Simulation summary

Compound, Space group, System, Method, Result
rhombohedral Sc₂PTe₂, R3̄m, "two-dimensional structure, 3L", r2SCAN+SOC, average DOS within approximately ±0.2 eV of the Fermi level 0.464 states/eV per atom
trigonal BaCa₂P₂ (barium calcium phosphide), P3̄m1, -, hybrid DFT (HSE06), mean atomic volume 30.8 A^3/atom